{"compound": "Br1 Cl2 Cs3", "space_group": "No. 187", "system": "under uniaxial strain of +0.8% in the [0001] direction", "method": "DFT-PBEsol", "energy relative to the unstrained structure [meV per atom]": 0.156, "uniaxial stress (+ tensile, − compressive) [GPa]": 0.169}
{"compound": "L10 TiIr", "system": "under uniaxial strain of -1.6% in the [001] direction", "method": "OFR2", "remark": "doubtful", "energy relative to the unstrained structure [meV per atom]": 3.029}
{"compound": "Nb2 O5", "space_group": "No. 51", "system": "+2% equibiaxial strain in (001)", "method": "MACE-MPA-0 (machine-learned potential)", "energy relative to the unstrained structure [meV per atom]": 11.91, "avg. in-plane stress (+ = tension) [GPa]": 7.055}
{"compound": "36H-SiC", "system": "+1% (0001) biaxial strain, out-of-plane dimension fixed", "method": "Vashishta (force field)", "energy relative to the unstrained structure [meV per atom]": 3.411, "avg. in-plane stress (+ = tension) [GPa]": 5.106}
{"compound": "Mo1 Pt4 Si6 W1", "space_group": "No. 6", "system": "-1% equibiaxial strain in (001)", "method": "PET-OMAD-S (machine-learned potential)", "energy relative to the unstrained structure [meV per atom]": 3.536, "avg. in-plane stress (+ = tension) [GPa]": -3.849}
{"compound": "Cr1 Pt7", "space_group": "No. 139", "system": "under uniaxial strain of +3% in the [001] direction, other dimensions fixed", "method": "DFT-r2SCAN", "remark": "doubtful", "energy relative to the unstrained structure [meV per atom]": 13.79}
{"compound": "Mo2 S5 Te3 W2", "space_group": "No. 156", "system": "under uniaxial strain of -1.6% in the [11-20] direction", "method": "PET-OMat-S+D3(BJ) (machine-learned potential)", "energy relative to the unstrained structure [meV per atom]": 2.793, "uniaxial stress (+ tensile, − compressive) [GPa]": -2.820}
{"compound": "Al4 Co2 Rh1 Ru1", "space_group": "No. 139", "system": "+1.5% (001) biaxial strain, out-of-plane dimension fixed", "method": "DFT-r2SCAN", "energy relative to the unstrained structure [meV per atom]": 8.164, "avg. in-plane stress (+ = tension) [GPa]": 6.861}
{"compound": "Fe1 Ga2 Ti2", "space_group": "No. 127", "system": "+3% equibiaxial strain in (001)", "method": "DFT-r2SCAN", "remark": "doubtful", "energy relative to the unstrained structure [meV per atom]": 12.91, "avg. in-plane stress (+ = tension) [GPa]": 4.205}
{"compound": "Ag1 Au3 Cu1 Sn3", "space_group": "No. 156", "system": "+3% equibiaxial strain in (10-10)", "method": "DFT-PBEsol", "remark": "doubtful", "energy relative to the unstrained structure [meV per atom]": 6.691}
{"compound": "rhombohedral CdSnO3", "system": "under uniaxial strain of +2% in the [11-20] direction, other dimensions fixed", "method": "DFT (LDA)", "energy relative to the unstrained structure [meV per atom]": 4.376, "uniaxial stress (+ tensile, − compressive) [GPa]": 5.413}
{"compound": "Cd5 Se2 Te5 Zn2", "space_group": "No. 160", "system": "under uniaxial strain of +1.6% in the [0001] direction", "method": "DFT-r2SCAN", "energy relative to the unstrained structure [meV per atom]": 1.459, "uniaxial stress (+ tensile, − compressive) [GPa]": 1.002}
{"compound": "HgGaBr4", "space_group": "P-1", "system": "+3% biaxial strain in the (001) plane", "method": "rev-vdW-DF2", "energy relative to the unstrained structure [meV per atom]": 2.871, "avg. in-plane stress (+ = tension) [GPa]": 0.522}
{"compound": "rhombohedral V2O3", "system": "under uniaxial strain of +1% in the [11-20] direction", "method": "DFT-PBEsol", "remark": "doubtful", "energy relative to the unstrained structure [meV per atom]": 0.668, "uniaxial stress (+ tensile, − compressive) [GPa]": 2.440}
{"compound": "Hf1 Pd8", "space_group": "No. 139", "system": "under uniaxial strain of +3% in the [001] direction, other dimensions fixed", "method": "GFN1-xTB (tight binding)", "energy relative to the unstrained structure [meV per atom]": 7.355, "uniaxial stress (+ tensile, − compressive) [GPa]": 4.371}
{"compound": "B20 NiSi", "space_group": "P213", "system": "+1.5% shear strain between [001] and [110]", "method": "PET-OMat-S (machine-learned potential)", "energy relative to the unstrained structure [meV per atom]": 0.402, "shear stress component [GPa]": 0.757}
{"compound": "Al1 Cl6 Y1", "space_group": "No. 5", "system": "+1% equibiaxial strain in (001)", "method": "PET-OMat-S+D3(BJ) (machine-learned potential)", "energy relative to the unstrained structure [meV per atom]": 1.006, "avg. in-plane stress (+ = tension) [GPa]": 0.603}
{"compound": "As2 Ba1 O6", "space_group": "No. 15", "system": "under uniaxial strain of -0.75% in the [001] direction", "method": "SevenNet-0+D3(BJ) (machine-learned potential)", "energy relative to the unstrained structure [meV per atom]": 0.282, "uniaxial stress (+ tensile, − compressive) [GPa]": -0.834}
{"compound": "Cd3HgS4", "space_group": "Amm2", "system": "-1.5% biaxial strain in the (010) plane", "method": "Stillinger-Weber (force field)", "energy relative to the unstrained structure [meV per atom]": 5.949, "avg. in-plane stress (+ = tension) [GPa]": -2.409}
{"compound": "ordered Mg0.5Zn0.5O", "space_group": "No. 12", "system": "+3% (001) biaxial strain, out-of-plane dimension fixed", "method": "rigid-ion Morse (force field)", "energy relative to the unstrained structure [meV per atom]": 20.51, "avg. in-plane stress (+ = tension) [GPa]": 10.92}
{"compound": "Cd1 Mg2 O4 Zn1", "space_group": "No. 156", "system": "+1.2% equibiaxial strain in (0001)", "method": "PET-MAD-S 1.6 (machine-learned potential)", "energy relative to the unstrained structure [meV per atom]": 1.831, "avg. in-plane stress (+ = tension) [GPa]": 1.822}
{"compound": "CH7N7O4", "space_group": "No. 7", "system": "-2% equibiaxial strain in (001)", "method": "rVV10", "energy relative to the unstrained structure [meV per atom]": 0.396, "avg. in-plane stress (+ = tension) [GPa]": -0.365}
{"compound": "As3 Ga1 In5 Sb3", "space_group": "No. 25", "system": "under uniaxial strain of +1.2% in the [100] direction", "method": "DFT-r2SCAN", "energy relative to the unstrained structure [meV per atom]": 0.981, "uniaxial stress (+ tensile, − compressive) [GPa]": 0.848}
{"compound": "H4MnO2Cl2", "space_group": "C2/m", "system": "-1.5% uniaxial strain along [001]", "method": "CHGNet 0.3.0 (machine-learned potential)", "remark": "not the ground state; doubtful: it relaxed to a cell whose proportions differ from the given one's by over 8%", "energy relative to the unstrained structure [meV per atom]": 0.182, "uniaxial stress (+ tensile, − compressive) [GPa]": -0.254}